Calculated properties

## amorphous AlOF, ligand transfer F* + BBr3 → Br* + BFBr2, which hands Br to a top Al atom (originally bonded to 4 F and 2 O), 1.39 nm² surface cell
RPBE//r2SCAN+rVV10 results
remark: not checked against measurements; includes a rearrangement after desorption; one site of one small amorphous model; the starting site has a lower form
reaction energy of the product desorption step: -1.37 eV

## amorphous HfO2 bearing 6.7 OH groups per square nanometer, C atom (bonded to 3 H and N) of intact adsorbed MeNH2, at a coverage of 0.84/nm²
PBEsol ΔSCF on r2SCAN+rVV10 geometries results
remark: not checked against measurements; one small patch, and a learned potential made the glass
core-level C 1s binding-energy shift (relative to C bonded to 3 H and N in gaseous MeNH2): -0.91 eV

## wurtzite zinc oxide, C incorporated on the O sublattice (C_{O}), 1×10²⁰ cm⁻³ defects in the +4 charge state, C displaced on relaxation into an interstitial–vacancy-like pair, without phonon–carrier scattering
HSE06 (partly with r2SCAN force constants) + T-matrix and Boltzmann transport results
remark: the same calculation in r2SCAN missed its lab check on dopants that give free carriers; the defect's scattering is probably a little low; from a small supercell, whose images affect the defect strongly; rough, as an atom is too loosely held to be harmonic; the force constants are rough
mean defect scattering rate of 1.5 THz phonons: 170 ns⁻¹
mean defect scattering rate of 2 THz phonons: 110 ns⁻¹
mean defect scattering rate of 3 THz phonons: 180 ns⁻¹
mean defect scattering rate of 4 THz phonons: 170 ns⁻¹

## MgO (Fm-3m), Ga on Mg's site next to N on O's site, charge -1, spin 1/2, about C4v symmetry, nucleus: Mg with 6 O at 1.97 to 2.12 Å, 4.46 Å from the atom with the most spin
DD-PBE0 on HSE06 geometries results
remark: this charge is never the stable one
²⁵Mg nuclear quadrupole coupling constant: -8.59 MHz
Voronoi spin population of the atom: 0.010 electrons

## Sc-doped m-HfO2 (P21/c), 12.5 cat% Sc, with 3.12% compensating O vacancies, film constrained in plane to the (001) net of the polar phase, biaxially strained by +2%, own lowest-energy orientation, alloy modeled by one Hf28Sc4O62 SQS
r2SCAN+rVV10 results
half the trace of the in-plane stress tensor (tensile positive): 0.2 GPa

## monolayer CuBiP2S6 with a CuInP2S6-type structure, P up, relaxed from a polar starting geometry
HSE06 on r2SCAN+rVV10 geometries results
remark: not checked against measurements
VBM energy at 0.47 of the Γ→M path referenced to the vacuum level above: -6.474 eV
CBM at K vs. vacuum (top surface): -3.544 eV

## 2×1-reconstructed clean Ge(001), reaction Si2H6(g) → Si2H5* + H* (dissociative adsorption) at neighbouring atoms of two dimers in one row (bare Ge and bare Ge), 2.56 nm² surface cell
rev-vdW-DF2//r2SCAN+rVV10 results
remark: r2SCAN+rVV10 missed its lab check on barriers
activation energy from the adsorbed state: 0.56 eV
saddle-point energy relative to the separated reactants: 0.09 eV
E_a,rev: 1.20 eV
maximum uphill energy along the reaction pathway, from any state to any later one: 0.56 eV

## decomposition of SiH2I2* to SiHI2* + H* over silicon-terminated NbSi2(10-12) with preadsorbed iodine (5.2 atoms/nm²), surface cell area 1.53 nm²
harmonic transition-state theory on RPBE//rev-vdW-DF2 results
remark: the surface itself rearranges; the reactant is unbound in this method, so this means little
log10 of the rate constant of the forward reaction in s⁻¹ at 200 °C: 2.5
log10 of the rate constant of the forward reaction in s⁻¹ at 300 °C: 4.2
log10 of the rate constant of the forward reaction in s⁻¹ at 400 °C: 5.4

## gaseous GaC8H22N3Si2, the monomer of Ga3(CH2SiMe3)6(N3)3 (CH2SiMe3 has SMILES C[Si](C)(C)[CH2-]), from the crystal with space group P-1, Z = 2 per primitive cell
rev-vdW-DF2 results
permanent electric dipole moment (μ): 3.78 D

## MgF2(110), reaction Mg* + F* + C2H6(g) → Mg(C2H5)* + HF(g) at a top Mg atom (originally bonded to 5 F), 1.58 nm² surface cell
rev-vdW-DF2//r2SCAN+rVV10 results
remark: not checked against measurements
ΔE_uptake of the ligand: 3.57 eV

## 3C-SiC (F-43m), interstitial H next to interstitial H, 3C polytype, charge 0, Cs symmetry, local vibrational mode: the 2nd highest of 5, mainly a stretch of Si-H
HSE06 at r2SCAN's lattice results
harmonic wavenumber: 2278 cm⁻¹

## the aqueous oxidation of the Si-Si bond of SiF3-SiH2BH3⁻ (a cluster model of boron-doped silicon) by H2O2, 3 further explicit waters, etchant at 1 mol/L, multistep oxidation
r2SCAN-D4/SMD//B3LYP-D4 results
remark: this method missed its lab check
Gibbs free energy of association of the separated reactants into the reactant complex at 25 °C: 26.9 kJ/mol
ΔG of the adduct intermediate with respect to the separate reactants at 25 °C: 47.9 kJ/mol
ΔG(25 °C) for separated reactants → TS2 (Si–Si and O–O cleavage with Si–O formation and H transfer): 35.9 kJ/mol
Gibbs free energy change from the separated reactants to the product complex at 25 °C: -494.6 kJ/mol

## the gas-phase protolysis Nb(CH3)3Cl2 + N2H4 → Nb(NH2NH)(CH3)2Cl2 + CH4
PW6B95-D3(BJ)//ωB97X-D3(BJ) results
remark: the same calculation in ωB97M-V missed its lab check on transition metals' reaction enthalpies
enthalpy of reaction at 298 K: -163.2 kJ/mol

## aluminum arsenide (F-43m), uniaxial deformation normal to the (110) planes, Poisson effect suppressed
r2SCAN results
remark: on a k-mesh that may miss the band edges
calculated band gap at 15% tensile strain: 0.93 eV
calculated band gap at 18% tensile strain: 0.71 eV
calculated band gap at 21% tensile strain: 0.56 eV
calculated band gap at 24% tensile strain: 0.48 eV
calculated band gap at 27% tensile strain: 0.47 eV
calculated band gap at 30% tensile strain: 0.40 eV

## bixbyite In2O3 (Ia-3), Zn on In's site next to a vacancy of In, on the In site with 6 O neighbours at a mean 2.18 Å and the In site with 6 O neighbours at a mean 2.19 Å, net spin 4 μB at charge +2 and 3 μB at charge +1
HSE06 results
remark: the same atoms are lower as another defect; the spin is unsure; from an extrapolated curve; such values missed their lab check
Franck–Condon energy E_FC in final charge state +2, from the ground-state geometry of initial charge state +1: 0.88 eV
Huang–Rhys factor in charge state +2, starting from the geometry of charge state +1: 28

## Cl-decorated dangling bond on an As atom bonded to two Ga and one In near the interface between Al2O3 and the In0.5Ga0.5As(110) substrate, 0.6 Å deep in In0.5Ga0.5As, from interface 1 at its top (110) face bordering Al2O3
TASK results
remark: one site in one model; one charge is only metastable; a lower structure may be missing; the passivant doesn't stay bonded at the defect; the defect moves or rebonds away from this site; its depth differs with its charge; the same calculation in HSE06 missed its lab check
energy of the 0/-1 transition level relative to the valence-band edge of In0.5Ga0.5As: -0.01 eV

## atomic F adsorbed on Ru/Si-terminated CsCl-type RuSi(110) precovered with 10.3 F per nm², surface cell area 0.97 nm²
rev-vdW-DF2 results
remark: this method missed its lab check on clean surfaces; the surface itself rearranges; the layer rearranges into a lower form than its reference; an adsorbed state may be short-lived; the search may have missed a lower arrangement of the layer; may include a further rebuilding of the surface; the layer is metastable
adsorption energy ΔE_ads (exothermic negative): -4.31 eV
coverage-induced change in adsorption energy from the clean surface (positive if weaker): 0.40 eV

## gas-phase ion-pair formation e⁻ + MnCp(CO)2(PH3) → Mn(CO)2(PH3)⁺ + Cp⁻ + e⁻
ωB97M-V//ωB97X-D3(BJ) results
remark: not checked against measurements; the double hybrid and the other functionals disagree
thermochemical threshold E_th(0 K): 8.21 eV

## quartz (silica) (P3221), S incorporated on the O sublattice adjacent to a Cu interstitial defect (S_{O}–Cu_{i}), charge 0, spin 1/2, about C1 symmetry, nucleus: S with 2 Si at 2.04 to 2.42 Å and 1 Cu at 2.22 Å, part of the defect, 2.22 Å from the atom with the most spin
HSE06 results
remark: this charge is never the stable one; the isotropic part lacks core polarization
³³S principal hyperfine coupling constant of smallest magnitude: 52.8 MHz
³³S A-tensor eigenvalue with the middle absolute value: 53.8 MHz
³³S A-tensor eigenvalue with the largest absolute value: 124 MHz

## all-amorphous Al2O3-on-InGa3Zn2O8 stack, added N atom (bonded to 5 Al at 1.84 to 2.23 Å; 5.4 Å into the amorphous Al2O3 from the interface) at an O vacancy with added N (charge -1; 5.4 Å into the amorphous Al2O3 from the interface) in a stack
PBEsol ΔSCF on HSE06 geometries results
remark: atoms' shifts narrowly missed their lab check; one small model of the interface; includes a wider rearrangement of the stack
core-level N 1s binding energy (on a scale that puts the mean O 1s line of the amorphous Al2O3 at 531 eV, calibrated to one measured line of each element): 396.36 eV

## gaseous InI3, name: indium triiodide
binary-encounter-Bethe (BEB) theory on G0W0 levels//ωB97X-D3(BJ) results
remark: not checked against measurements
total EI cross section (10 eV): 0.0195 Å²
total EI cross section (12 eV): 2.31 Å²
total EI cross section (15 eV): 6.37 Å²
total EI cross section (20 eV): 11.4 Å²
total EI cross section (30 eV): 17.0 Å²
total EI cross section (50 eV): 20.2 Å²

## reaction Al(Me-amd)(CH3)2* → Al(Me-amd)(CH3)* + CH3* on Al-terminated NiAl(100), Me-amd: N,N'-dimethylacetamidinate
rev-vdW-DF2 results
remark: this method puts whole depositions too far uphill
reaction energy at infinite separation of the adsorbed species: -0.53 eV

## an adlayer of AlF on Ir(100), 1.19 nm² cell
rev-vdW-DF2 results
work function at a coverage of 8.4 per nm²: 5.67 eV
q_Bader per adsorbate (average, 8.4 nm⁻²): 1.32 e
work function at a coverage of 10.1 per nm²: 6.11 eV
q_Bader per adsorbate (average, 10.1 nm⁻²): 1.34 e
work function at a coverage of 11.8 per nm²: 5.62 eV
q_Bader per adsorbate (average, 11.8 nm⁻²): 1.35 e

## HfO2 (Pca2₁) doped with Ti at 12.5% of the cation sublattice, (001) film, biaxial strain ε = -2%, one Hf28Ti4O64 quasirandom cell, lowest-lying unconstrained +P to −P path found, 32 f.u.
HSE06 on r2SCAN+rVV10 geometries results
remark: not checked against measurements; the path passes a structure below both polar states
ferroelectric switching energy barrier: 24.7 meV per formula unit

## Si(111)–SiO2 interface, Si atom (bonded to 1 H at 1.70 Å and 4 Si at 2.33 to 2.53 Å; bonded to the added H; 7.9 Å into the Si from the interface) at interstitial H (charge -1; 8.5 Å into the Si from the interface) in a stack
PBEsol ΔSCF on HSE06 geometries results
remark: atoms' shifts narrowly missed their lab check; one small model of the interface; the frozen core made Si's shifts 12% too large in test molecules
Si 2p CLS vs. the same atom with the defect absent: -0.46 eV
ΔE_B^initial(Si 2p) vs. the same atom without the defect: -0.47 eV
Si 2p chemical shift due to final-state effects, relative to the same atom in the defect-free system: 0.01 eV

## zinc telluride (F-43m), Sn incorporated on the Te sublattice (Sn_{Te}), q = -2, defect density 1×10²⁰ cm⁻³, without phonon-carrier scattering
PBEsol (partly with r2SCAN force constants) + T-matrix and Boltzmann transport results
remark: the same calculation in r2SCAN missed its lab check on dopants that give free carriers; the defect's scattering is probably a little low; the change in the bonds probably reaches beyond the atoms calculated
lattice thermal conductivity at room temperature with a boundary scattering length of 20 nm: 2.30 W/m·K
lattice thermal conductivity at room temperature with a boundary scattering length of 100 nm: 4.64 W/m·K
lattice thermal conductivity at room temperature with a boundary scattering length of 1000 nm: 9.56 W/m·K

## Cu(110) (clean surface), ordered monolayer of the phosphonic acid C4H11O3P (R-PO(OH)2 → RPO3H* + ½ H2, R = butyl), 4.46 molecules/nm², 2 per cell
rev-vdW-DF2 results
remark: not checked against measurements; a thicker slab binds a little more weakly
SAM formation energy per molecule vs the unfunctionalized surface and gas-phase precursor (negative if exothermic): -2.23 eV
area-normalized reaction energy with respect to the uncoated substrate and the vapor (negative values favorable): -9.9 eV/nm²

## one Ne atom on free-standing graphene with a trivacancy
transition-state theory on r2SCAN+rVV10 results
remark: not checked against measurements; assumes that the spin changes freely; rough, by a factor of ten or more; no tunnelling
log₁₀ of the per-pore translocation rate in s⁻¹ from gas at 25 °C and 1 bar: -39.1
log10(A/s⁻¹) for barrier crossing through the sheet, per pore, from the gas at 1 bar and 25 °C: 5.6
log₁₀ of the per-pore translocation rate in s⁻¹ from gas at 400 °C and 1 bar: -13.9
log10(A/s⁻¹) for barrier crossing through the sheet, per pore, from the gas at 1 bar and 400 °C: 5.9

## gas-phase dissociative electron attachment e⁻ + ScEt2(NH2) → ScEt(NH2) + C2H5⁻
PBE0-D3(BJ)//ωB97X-D3(BJ) results
remark: not checked against measurements
thermochemical threshold E_th(0 K): 3.13 eV

## polar Pca2₁ phase of Hf0.5Zr0.5O2 with 12.5 cat.% Al and compensating vacancies on 3.12% of O sites, film constrained in plane to the (001) net of the polar phase, biaxially strained by 0%, own lowest-energy orientation, alloy modeled by one Hf14Zr14Al4O62 SQS
HSE06 on r2SCAN+rVV10 geometries results
remark: not checked against measurements; the best-oriented polar phase is strongly distorted
calculated bandgap energy (counting any defect levels): 4.92 eV

## bare Rh(111), F atom (in F4W; bonded to W; one of 4 alike) of the adsorbed product of the step WF5* → WF4* + F* (earlier: WF6 dissociates at its bond to F), coverage 1.01 per nm²
r2SCAN+rVV10 results
remark: the product may have lower forms
d_F-W: 1.85 Å
height h above the top non-H atom of the adsorbate-free slab: 3.1 Å

## alpha-Al2O3 (R-3c), Ca on Al's site next to Ge on Al's site, charge -1, spin 1/2, about C3 symmetry
HSE06 results
remark: this charge is never the stable one
sum of Al atomic spin populations: 0.02 electrons
sum of Ca atomic spin populations: 0.00 electrons
sum of Ge atomic spin populations: 0.40 electrons
sum of O atomic spin populations: 0.58 electrons